According to DFT (r2SCAN), Nb<sub>2</sub>NaKO<sub>6</sub> (space group Cm, no. 8) has a density of 4.49 g/cm³ and a cohesive energy (E<sub>coh</sub>) of 5.93 eV per atom. Experiment gives K0.5Na0.5NbO3 (alloy, Amm2) a density of 4.46 g/cm³ (hot-pressed, dense ceramic). At the DFT (r2SCAN) level, In<sub>4</sub>MgLi (space group I4/mcm, no. 140) shows a density of 5.78 g/cm³, a cohesive energy (E<sub>coh</sub>) of 2.26 eV per atom and a DOS at E<sub>F</sub> of 0.422 per eV per atom. According to DFT-PBE, Ac2Ni2I (space group R-3m) has a density of 8.01 g/cm³, a ΔE vs. competing phases of -96 meV per atom, a cohesive energy (E<sub>coh</sub>) of 4.34 eV per atom and a DOS at E<sub>F</sub> of 0.79 per eV per atom. At the DFT-PBEsol level, MgPd4In3 (space group Im-3m) shows a density of 9.85 g/cm³ and a DOS at E<sub>F</sub> of 0.36 per eV per atom. At the r2SCAN+rVV10 level, Hg<sub>2</sub>Zn<sub>3</sub>C<sub>4</sub>N<sub>4</sub>Cl<sub>2</sub> (space group Cm, no. 8) shows a density of 3.38 g/cm³, a ΔE vs. competing phases of 340 meV per atom and a cohesive energy (E<sub>coh</sub>) of 3.98 eV per atom. At the DFT (r2SCAN) level, Li2ZnGe3 (space group P3m1) shows a density of 4.84 g/cm³, a ΔE vs. competing phases of 38 meV per atom, a cohesive energy (E<sub>coh</sub>) of 2.93 eV per atom and a DOS at E<sub>F</sub> of 0.16 per eV per atom. According to DFT (r2SCAN), Al<sub>2</sub>BaSi<sub>2</sub> (space group Pnma, no. 62) has a density of 3.51 g/cm³, a ΔE vs. competing phases of -88 meV per atom, a cohesive energy (E<sub>coh</sub>) of 4.08 eV per atom and a DOS at E<sub>F</sub> of 0.07 per eV per atom. At the DFT-PBEsol level, LiUO<sub>5</sub>B (space group P1, no. 1) shows a density of 5.82 g/cm³. According to DFT (r2SCAN), CuBSeS (space group I2<sub>1</sub>2<sub>1</sub>2<sub>1</sub>, no. 24) has a density of 4.99 g/cm³, a ΔE vs. competing phases of 37 meV per atom and a cohesive energy (E<sub>coh</sub>) of 4.20 eV per atom. According to DFT (r2SCAN), SrGaN (space group P4/nmm) has a density of 5.08 g/cm³, a ΔE vs. competing phases of 22 meV per atom, a cohesive energy (E<sub>coh</sub>) of 3.86 eV per atom and a DOS at E<sub>F</sub> of 0.17 per eV per atom. According to DFT (r2SCAN), NaNO<sub>3</sub> (space group R32, no. 155) has a density of 2.24 g/cm³, a ΔE vs. competing phases of 18 meV per atom and a cohesive energy (E<sub>coh</sub>) of 3.86 eV per atom. As measured, NaNO3 (R-3c) has a density of 2.2 g/cm³ (specific gravity relative to water) and a cohesive energy of 1795.4 kJ/mol, or 3.7216 eV per atom (298 K). At the DFT (r2SCAN) level, GaSrAsO (space group R3m, no. 160) shows a density of 4.92 g/cm³ and a cohesive energy (E<sub>coh</sub>) of 4.38 eV per atom.